First-principles data

r²SCAN run on CaPtSn [P-62m], (10-10) slab finished: work function = 3.0 eV
r²SCAN run on YHf2ZrN4 [P6_3/mmc] finished: density = 9.96 g/cm³, cohesive energy = 7.17 eV/atom, states at Fermi level = 0.226 per eV per atom